Within r²SCAN, the Ti-Co-Ga compound TiCoGa (P-62m) is found to have an E_form of -0.47 eV per atom.